compound	space group	functional	calculated lowest direct bandgap [eV]
LiSr2ReN4	No. 11	DFT-HSE06	2.86
Rb2InCrBr6	P-1	DFT-HSE06	1.61